compound; space group; case; method; remark; result
In4SnS4; Pa-3, #205; neutral V_{In}, Wyckoff position 24d at (0.03, 0.57, 0.73), in the In-rich limit; r2SCAN+rVV10; ends as Sn on In's site beside a vacancy of Sn; defect formation enthalpy ΔHf 3.1 eV
chalcopyrite MgGeAs2(110)/orthorhombic TlI(111) interface; -; -; r2SCAN+rVV10 with HSE06 band edges; this method missed its lab check; conduction-band offset (film minus the substrate) 0.34 eV
Tl2ZnNp3O12; C2/m; -; HSE06; -; max. abs. magnetic moment per Np atom (within atomic spheres) 0.97 μ_B
TiAuGa2; P4/mmm, #123; 197Au Mössbauer effect; r²SCAN; -; "Au Mössbauer ΔEQ 1.96 mm/s; electric field gradient Vzz at Au 18.5 ×10²¹ V/m²; EFG asymmetry parameter η at the Au site 0.00"
beta-AgVO3; Cm, #8; -; r2SCAN + spin-orbit coupling; The holes are so heavy that they may hop rather than move in bands, which the calculation assumes; Seebeck coefficient S of the undoped material at 900 K along the axis of second-highest conductivity -64 uV/K
P63/mmc Hf(10-11) on Fm-3m PbSe(100); -; -; r2SCAN+rVV10 with HSE06 band edges; this method failed a lab check: a barrier's change between two metals on one substrate; "n-type Schottky barrier 0.03 eV; p-type Schottky barrier 0.13 eV"
ScIr4ZnGa2; P4/mmm; -; r²SCAN; -; "electric field gradient Vzz at Ir -3.33 ×10²¹ V/m²; EFG asymmetry parameter η at the Ir site 0.24"
YPd2Pt; P4/mmm; -; r²SCAN; -; "electric field gradient Vzz at Pt -17.2 ×10²¹ V/m²; EFG asymmetry parameter η at the Pt site 0.00"
cubic Cu3TaSe4(100) on a tetragonal Pb2ZrTiO6(110) [perovskite (100)] substrate; -; -; r2SCAN+rVV10; -; "separation work 0.68 J/m2; interfacial dipole energy 0.26 eV"
PbCo(PO4)2; C2/m; -; r2SCAN+U shifted to the HSE06 gap; -; "refractive index for 589 nm light polarised parallel to the b-axis 2.00; n(589 nm) at 37° from the a axis 2.07; 589 nm refractive index for polarization 38° off the c-axis 2.28"
Hf3Ir5B2; P4/mbm, #127; mobile electrons; r2SCAN + spin-orbit coupling; The undoped crystal's own electrons and holes change the coefficient by 10 μV/K or more up to 10²¹ per cm³ at 300 K, up to 10²¹ at 600 K and up to 10²¹ at 900 K, and the second set's often at heavier doping and lower temperature too. Those values hang on the overlap, and on giving electrons and holes the same relaxation time. r2SCAN can close a real gap. HSE06 gives these bands no gap; "(S²σ/τ)_max at T = 600 K 0.20 ×10¹⁰ W/(m K² s); (S²σ/τ)_max at T = 900 K 0.75 ×10¹⁰ W/(m K² s)"
TiFe2Pt9; P4/mmm, #123; -; r²SCAN; -; "electric field gradient Vzz at Fe 0.27 ×10²¹ V/m²; EFG asymmetry parameter η at the Fe site 0.68"
Zr6FeSi2; P-62m; -; r2SCAN + spin-orbit coupling; -; μ_orb of Fe (spins ∥ c) 0.044 μ_B
CuAuAl2Te4; I-4; 197Au Mössbauer spectrum; r2SCAN+rVV10; -; "Au Mössbauer ΔEQ 0.11 mm/s; electric field gradient Vzz at Au 1.02 ×10²¹ V/m²; EFG asymmetry parameter η at the Au site 0.00"
La8IrAu2C; P-1; 197Au Mössbauer spectrum; r²SCAN; -; "Au Mössbauer ΔEQ -1.54 mm/s; electric field gradient Vzz at Au -13.4 ×10²¹ V/m²; EFG asymmetry parameter η at the Au site 0.69"
ordered Mg0.2Cd0.8S; I-4, #82; Cd_{i}, defect formation energy minimized over growth conditions; r2SCAN+rVV10 with HSE06 band edges; further charges may be stable; "formation energy E_f of the defect with charge +2 for a Fermi level at the top of the valence band -1.94 eV; formation energy E_f of the defect with charge +1 for a Fermi level at the top of the valence band 0.49 eV; formation energy E_f of the defect with charge 0 for a Fermi level at the top of the valence band 3.00 eV"
BaSi6ON8; Imm2, #44; Mn_{Si}, at (0.2, 0.34, 0.97) on a 8e lattice site; r2SCAN with HSE06 band edges; -; "transition level ε(1+/0) measured from the VBM 1.73 eV; transition level ε(1+/0) measured down from the CBM 3.89 eV"
Na2LiIrO4; P2/m, #10; 193Ir Mössbauer effect; r²SCAN; -; "Ir Mössbauer ΔEQ -2.26 mm/s; electric field gradient Vzz at Ir -14.0 ×10²¹ V/m²; EFG asymmetry parameter η at the Ir site 0.51"
Ba2PtAuAs2; P-6m2, #187; -; r2SCAN+rVV10; -; "electric field gradient Vzz at Au 42.8 ×10²¹ V/m²; EFG asymmetry parameter η at the Au site 0.00"
cubic perovskite CsCaBr3; -; mobile electrons; HSE06 + spin-orbit coupling; -; "(S²σ/τ)_max at T = 300 K 9.0 ×10¹⁰ W/(m K² s); (S²σ/τ)_max at T = 900 K 61 ×10¹⁰ W/(m K² s)"
ScPdAu; I4mm, #107; 197Au Mössbauer effect; r²SCAN; -; "Au Mössbauer ΔEQ -1.91 mm/s; electric field gradient Vzz at Au -18.0 ×10²¹ V/m²; EFG asymmetry parameter η at the Au site 0.00"
HfRhPtIn; I-4m2, #119; -; r²SCAN; -; "electric field gradient Vzz at Pt -7.15 ×10²¹ V/m²; EFG asymmetry parameter η at the Pt site 0.00"
CoPt3; P63/mmc, #194; -; r2SCAN + spin-orbit coupling; -; "μ_orb of Co (spins ∥ c) 0.021 μ_B; μ_orb of Pt (spins ∥ c) 0.076 μ_B; Co orbital moment for magnetization along the a axis 0.040 μ_B"
Cr2RhC; R3m; -; r2SCAN + spin-orbit coupling; -; orbital moment μL of Rh for spins parallel to [1 0.50 −0.14] -0.005 μ_B